First-principles data

Q: What does harmonic transition-state theory on RPBE//rev-vdW-DF2 give for the surface reaction cyclo[C(CH2)CHCCHCH]* -> cyclo[C(CH2)CCCHCH]* + H* on the (110) face of D0₂₃ ZrAl3, Al-terminated?
A: The log₁₀ of the forward rate constant kf (s⁻¹) at 200 °C is 4.7, the log₁₀ of the forward rate constant kf (s⁻¹) at 300 °C is 6.1, the log₁₀ of the forward rate constant kf (s⁻¹) at 400 °C is 7.2 and the base-10 logarithm of the per-site reverse rate constant in s⁻¹ at 300 °C and unit coverages is 4.6.

Q: What does harmonic transition-state theory on r2SCAN+rVV10//rev-vdW-DF2 give for the dissociation of adsorbed CHCHCHCHCO into adsorbed CCHCHCHCO and H on Pt(111) (remark: the same calculation in rev-vdW-DF2 missed its lab check on barriers)?
A: The log₁₀ of the forward rate constant kf (s⁻¹) at 200 °C is 9.2, the log₁₀ of the forward rate constant kf (s⁻¹) at 300 °C is 9.9, the log₁₀ of the forward rate constant kf (s⁻¹) at 400 °C is 10.5 and the base-10 logarithm of the per-site reverse rate constant in s⁻¹ at 300 °C and unit coverages is 6.9.